Computed values

At the r2SCAN meta-GGA level, Ba3Sr2Au2 [C2/m] shows a bulk modulus of 16 GPa.